Calculated properties

compound; space group; case; theory; result
SrNiPdGe; P-6m2, hexagonal; -; SevenNet-0 (machine-learned potential); "shear modulus (VRH average) 23.22 GPa; Young's modulus E in the Hill approximation 62.09 GPa; second-order elastic constant C11 128.7 GPa; second-order elastic constant C12 58.44 GPa; second-order elastic constant C13 37.23 GPa; second-order elastic constant C33 76.96 GPa"
Ni7Ag2; P-62m, hexagonal; -; EAM (force field); "shear modulus (VRH average) 14.41 GPa; Young's modulus E in the Hill approximation 41.68 GPa; second-order elastic constant C11 169.0 GPa; second-order elastic constant C12 141.9 GPa; second-order elastic constant C13 77.53 GPa; second-order elastic constant C33 225.0 GPa"
TaPt2; Fd-3m, cubic; in the unit cell of TaCo2; MACE-MPA-0 (machine-learned potential); "shear modulus (VRH average) 274.2 GPa; Young's modulus E in the Hill approximation 741.2 GPa; second-order elastic constant C11 1088 GPa; second-order elastic constant C12 702.3 GPa; second-order elastic constant C44 347.4 GPa; Poisson's ratio (Hill) 0.351"
Al3Y3AgCuIn; P-6, hexagonal; -; PET-MAD-S 1.6 (machine-learned potential); "shear modulus (VRH average) 45.33 GPa; Young's modulus E in the Hill approximation 113.8 GPa; second-order elastic constant C11 128.6 GPa; second-order elastic constant C12 51.84 GPa; second-order elastic constant C13 55.52 GPa; second-order elastic constant C33 113.6 GPa"
Ni2AgPb; Fm-3m, cubic; -; MACE-MPA-0 (machine-learned potential); "shear modulus (VRH average) 21.60 GPa; Young's modulus E in the Hill approximation 60.62 GPa; second-order elastic constant C11 111.8 GPa; second-order elastic constant C12 101.2 GPa; second-order elastic constant C44 49.43 GPa; Poisson's ratio (Hill) 0.404"
RbLi2SbCl6; R-3, rhombohedral; -; SevenNet-l3i5 (machine-learned potential); "shear modulus (VRH average) 6.44 GPa; Young's modulus E in the Hill approximation 16.66 GPa; second-order elastic constant C11 28.20 GPa; second-order elastic constant C12 10.25 GPa; second-order elastic constant C13 7.15 GPa; second-order elastic constant C33 19.08 GPa"
LaIn2; Cmmm, orthorhombic; in the unit cell of CeIn2; SevenNet-l3i5 (machine-learned potential); "shear modulus (VRH average) 15.71 GPa; Young's modulus E in the Hill approximation 43.59 GPa; second-order elastic constant C11 98.10 GPa; second-order elastic constant C12 74.99 GPa; second-order elastic constant C13 51.32 GPa; second-order elastic constant C33 63.67 GPa"
CrRu3; Pm-3m, cubic; -; MACE-MPA-0 (machine-learned potential); "shear modulus (VRH average) 147.6 GPa; Young's modulus E in the Hill approximation 373.8 GPa; second-order elastic constant C11 403.3 GPa; second-order elastic constant C12 197.5 GPa; second-order elastic constant C44 188.0 GPa; Poisson's ratio (Hill) 0.266"